DFT results

Compound, Space group, Case, Method, Remark, Result
a bilayer of WSSe (S-W-Se from the bottom) on MoSSe (Se-Mo-S from the bottom) in AbA BcB stacking, -, "sites lettered from the bottom, anions in capitals, strained to a common lattice", rev-vdW-DF2, not checked against measurements; sensitive to the choice of valence shells, interlayer spacing between the facing atomic planes 2.995 Å
unsupported 12-cation-layer (101) slab cleaved from ferroelectric o-ZrO₂ (Pca21), -, "polarization along c, 1 OH⁻ adsorbed on the positive surface and 1 H⁺ on the negative surface per 37 Å² cell", r2SCAN+rVV10, not checked against measurements, effective coordination number in cation layer 1 (counted from the polarization's positive face) 5.2; effective coordination number in cation layer 2 (counted from the polarization's positive face) 6.7; effective coordination number in cation layer 3 (counted from the polarization's positive face) 6.8; effective coordination number in cation layer 4 (counted from the polarization's positive face) 6.7; effective coordination number in cation layer 5 (counted from the polarization's positive face) 6.8; effective coordination number in cation layer 6 (counted from the polarization's positive face) 6.8
single Rh_ad on W(110) + 0.5 ML O (2×1 adlayer in 3-fold hollows), -, -, r2SCAN+rVV10, "this method missed its lab check on metal adatoms; the adatom is metastable, as it's lower once it enters or rearranges the surface", adsorption energy from the free atom (negative if bound) -5.126 eV
3C-carborundum, -, chromium interstitial, HSE, a lower state may be missing; this method missed its lab check on levels, zero phonon line (electron capture at charge +2) 1.51 eV; relaxation energy (electron capture at charge +2) 0.38 eV; mean phonon energy (electron capture at charge +2) 93 meV; lower bound on the Huang Rhys factor (electron capture at charge +2) 4.1; classical barrier to nonradiative capture (electron capture at charge +2) 0.84 eV; emission peak if radiative (electron capture at charge +2) 1.13 eV
zinc-blende GaSb, F-43m, Cu on Ga's site, HSE, -, "distance from the Cu atom to its nearest neighbour, Sb (charge 0) 2.50 Å; displacement of the Cu atom from the lattice site (charge 0) 0.04 Å; distance from the Cu atom to its nearest neighbour, Sb (charge -1) 2.51 Å; displacement of the Cu atom from the lattice site (charge -1) 0.04 Å; distance from the Cu atom to its nearest neighbour, Sb (charge -2) 2.51 Å; displacement of the Cu atom from the lattice site (charge -2) 0.05 Å"
clean Mo(110) surface, -, "MoO2Cl2 adsorbed on a full inhibitor layer of 3-hexyne (bound by hexyne → C6H9* + ½ H2; 3.3 per nm²), 1.54 nm² supercell, gas pressure 10 Pa", transition-state theory on rev-vdW-DF2//r2SCAN+rVV10, "not checked against measurements; the adsorbed precursor is ionized, so this holds only at about one per cell; with estimated vibrations", "log10 of the equilibrium fractional coverage by the intact molecule, ignoring reactions (400 °C) -9.2"
Cl_O in amorphous In-Ga-Zn-O (In:Ga:Zn = 1:1:2), -, averaged across sites, r²SCAN, a learned potential made the glass; not checked against measurements; the sites that gave a value needn't be typical, "reaction energy of filling the O vacancy (negative if favourable) (from ½Cl2, charge 0 when empty and +1 when filled, Fermi level at the conduction band minimum) -2.04 eV"
Si(100)-(2×1) with Cl-Si-Si-Cl surface dimers (one Cl per dimer atom), -, "reaction Cl* + Si2H6 → SiH3* + SiH3Cl, A = 1.18 nm² per cell", r2SCAN+rVV10, not checked against measurements; the gaseous product is hardly bound there, reaction energy (from the separated reactants to the adsorbed products) -0.19 eV
isolated neutral F–Fe atom pair, -, "lowest-energy state found, zero impact parameter, as a function of c.m. collision energy", scalar-relativistic PBE0, not checked against measurements, distance of closest approach (at 1000 eV) 0.3916 Å; distance of closest approach (at 3000 eV) 0.2454 Å
a 6-atom Rh cluster on bare rutile TiO2(110), -, unreacted with the surface, rev-vdW-DF2, the same calculation in r2SCAN+rVV10 missed its lab check; depends on the slab's thickness, energy of the heaped or upright form less the flat-lying form -1.57 eV
"hydroxylated monoclinic HfO2(-111), with 2.3 terminal OH and 2.3 bridging OH per nm²", -, "band of the bend of OH bonded to two Hf (the lower in wavenumber of 2 such; 2 modes per cell) at the reacting site before the step O-H* + HfCl4 → O-HfCl3* + HCl, 1.3 nm² cell", rev-vdW-DF2, such values missed their lab check in r2SCAN+rVV10, harmonic wavenumber (intensity-weighted mean) 939 cm-1
amorphous phase of In-Ga-Zn-O with 2:2:1 cation stoichiometry, -, "O atom (bonded to 3 In; to 3 In and 1 Zn without the defect; 3.21 Å from the defect) at interstitial H (charge +1; as a hydroxyl; nearest metals Zn at 2.5 Å, Zn at 2.7 Å, Ga at 2.8 Å, In at 2.8 Å and In at 2.9 Å)", r²SCAN, such values missed their lab check; a learned potential made the glass, quadrupole coupling C_Q of ¹⁷O 4.45 MHz; field-gradient asymmetry η 0.61
β-Si₃N₄(0001) with 6.0 × 10¹⁴ F/cm² and 6.0 × 10¹⁴ NH/cm², -, "etch step (*N)2SiF2 + HF(g) → (*N)SiF3 + *NH (HF breaking the Si-N back bond; once the site has reacted with 1 HF; the site also has a dative bond to *NH2), simulation cell of 1.50 nm²", transition-state theory on rev-vdW-DF2//r2SCAN+rVV10, "r2SCAN+rVV10 missed its lab check on barriers; a lower adsorbed state, with the proton already passed, may exist", "log10 of the rate constant of crossing the barrier in s⁻¹ (from the adsorbed state, 25 °C) -2.7; log10 of the rate constant of crossing the barrier in s⁻¹ (from the adsorbed state, 250 °C) 3.6; log10 of the rate constant of crossing the barrier in s⁻¹ (from the adsorbed state, 600 °C) 6.9"
N₂H₄ adsorption complex on clean Rh(111), -, 1.01 intact molecules per nm², r2SCAN+rVV10, -, deformation energy of the surface 0.10 eV; deformation energy of the adsorbate 0.38 eV; interaction energy of the deformed adsorbate and surface -2.24 eV; nonlocal dispersion term of the adsorption energy -0.33 eV; zero-point energy change on adsorption 0.08 eV; highest harmonic wavenumber of the adsorbate 3494 cm-1
orthorhombic elemental barium (Ba), "Cmcm, No. 63", "geometry optimized at the r²SCAN level, axis convention a < c < b", r2SCAN + spin-orbit coupling, the structure isn't fully relaxed; the lattice has imaginary phonons at 295 K in one or more functionals, ballistic conductance per area (across the (111) plane) 0.229 ×10¹⁵ S/m²
"aqueous conversion of [Zr(C2F3O2)(OH)3(H2O)2] (distorted octahedral, singlet, ligand bound by 1 carboxyl O) to [Zr(C2F3O2)(OH)3(H2O)3] (pentagonal bipyramidal, singlet, ligand bound by 1 carboxyl O)", -, "balanced by liquid water; ligand, in any protonation state: trifluoroacetate", PBE0-D3(BJ)/SMD//B3LYP-D4 with no outer waters, not checked against measurements, standard Gibbs energy change at 25 °C 44.4 kJ/mol
the reaction AlCl2F* → AlCl2* + F* on Al-terminated Al3Ta(110), -, -, optB88-vdW//rev-vdW-DF2, this method puts whole depositions too far uphill, reaction energy (each species adsorbed separately) 0.75 eV
gaseous SiCl, -, name: chlorosilylidyne radical, r2SCAN-D4//ωB97X-D3(BJ), -, adiabatic ionization energy 7.48 eV
RuBr₂(CO)₂⁺ → RuBr₂(CO)⁺ + CO (gas phase), -, -, ωB97M-V//ωB97X-D3(BJ), not checked against measurements; a ground state's spin is unsure, dissociation energy at 0 K 1.47 eV
bixbyite In2O3, Ia-3, "Au on In's site, charge +2, on the In site with 6 O at 2.18 Å, atom: In with 6 O at 2.11 to 2.29 Å, 3.4 Å from the defect", r²SCAN, -, Bader charge of In (ground state) 1.93 e; change in the Bader charge of In (from the perfect crystal) 0.00 e
the aqueous cleavage of the Hf-O bond of Hf(OH)3-OHf(OH)3 (a cluster model of HfO2) by H2SO4, -, "3 further explicit waters, etchant at 1 mol/L, its parts already together, a path on which the metal first binds the new group", ωB97M-V/C-PCM//B3LYP-D4, "this method missed its lab check; the change with temperature is unreliable; the metal has fewer neighbors than in many solids, so may react far more easily than its film; the metal may hold too few waters; ωB97M-V's barriers on metals are below measured ones; forms with a further bridge, which can be much lower, were left out", "log10 of the Eyring rate per bond in s⁻¹ (80 °C, 1 mol/L of preassociated etchant) 0.5; log10 of the Eyring rate per bond in s⁻¹ (160 °C, 1 mol/L of preassociated etchant) 2.8"
orthorhombic tantalum(V) bromide (TaBr₅), "Pnma, No. 62", -, rev-vdW-DF2, not checked against measurements, formation energy (from solid Ta and Br₂ gas) -1.2 eV per atom
monoclinic (P21/c) Hf0.5Zr0.5O2 with Si on 6.25% of the cation sites, -, "clamped to the polar phase's (111) plane at +2% biaxial strain, in its own lowest orientation, one quasi-random Hf15Zr15Si2O64 cell", GGA-PBEsol, not checked against measurements, "mean static permittivity (at fixed strain) 20.3; static permittivity normal to the film (at fixed strain, with its long axis at about 55° to the film's normal, its twofold axis at about 55° to the film's normal and the normal within its obtuse angle) 21.0; mean optical permittivity 5.18; lowest principal static permittivity (at fixed strain) 16.7; middle principal static permittivity (at fixed strain) 21.8; highest principal static permittivity (at fixed strain) 22.5"
2H-WSe2, P63/mmc, Ni on W's site, r2SCAN+rVV10 with HSE06 band edges, less sure for a partly filled d or f shell; a charge may not be stable; this method missed its lab check, transition level above valence band (-1/-2) 1.27 eV; transition level below conduction band (-1/-2) 0.23 eV